First-principles data

Task: estimate the r²SCAN result for CsCdBi [P4/nmm] (+5.4% shear strain between [100] and [001]).
Answer: ⟨dNN⟩ 3.314 angstrom, shortest Cd–neighbor distance in the first coordination shell 3.047 angstrom and longest center-to-vertex distance in the Cd coordination polyhedron 3.092 angstrom

Task: estimate the PBEsol result for ordered ZnS0.75Te0.25 [P-4m2].
Answer: min. optical phonon freq. at Γ (imag. as negative) 53.58 cm^-1, average lattice thermal conductivity at 300 K 12.06 W/m·K, κL perpendicular to c at 300 K 13.83 W/m·K, κL along the c axis at 300 K 8.524 W/m·K and isotopically pure lattice thermal conductivity κ_pure at 300 K, averaged over x, y and z 12.73 W/m·K

Task: estimate the mBEEF result for Ti2S [P63/mmc] (on the lattice of Hf2S).
Answer: near-Fermi-level density of states (DOS, window half-width ≈ 0.2 eV) 0.898 states/eV per atom

Q: What does r²SCAN give for Ac2Lu2Te5S [Cm] (-0.8% biaxial strain in the (010) plane)?
A: The calculated Eg^dir is 1.026 eV.